{"formula": "Li2TiVO4", "sg": "I-4m2", "xc": "r2SCAN", "E_f [eV/atom]": -2.7}
{"formula": "Ge3Mo4Se11", "sg": "#143", "xc": "r²SCAN+D4", "E_f [eV/atom]": -0.5}
{"formula": "Rb2Pt3Se4", "sg": "P6/mmm", "xc": "HSEsol", "E_f [eV/atom]": -0.8}
{"formula": "B4O5F2", "sg": "#1", "xc": "r²SCAN+rVV10", "E_f [eV/atom]": -2.7}
{"formula": "Na2SrP4O12", "sg": "#5", "xc": "PBEsol", "E_f [eV/atom]": -2.4}
{"formula": "NaMnCrO4", "sg": "Pnma", "xc": "r²SCAN+U", "E_f [eV/atom]": -2.1}
{"formula": "Sm3Mg3Ag2In", "sg": "#189", "xc": "PBE", "E_f [eV/atom]": -0.3}
{"formula": "ScSiTe3", "sg": "#148", "xc": "r²SCAN+rVV10", "E_f [eV/atom]": -0.8}
{"formula": "VMoF6", "sg": "#148", "xc": "r2SCAN", "E_f [eV/atom]": -2.9}
{"formula": "Au2MnGa", "sg": "#139", "xc": "r2SCAN", "E_f [eV/atom]": -0.2}
{"formula": "MnO2", "sg": "#12", "xc": "r2SCAN", "E_f [eV/atom]": -1.9, "experimental value": "MnO2 (pyrolusite, β, P42/mnm): formation enthalpy = -520.03 kJ/mol"}
{"formula": "BaSr2Au2Sb2", "sg": "#71", "xc": "PBE", "E_f [eV/atom]": -0.9}